Simulation summary

monoclinic Na₂LiInF₆ (P2₁/c, no. 14)
functional: r²SCAN
cell volume per atom: 12.0 A^3/atom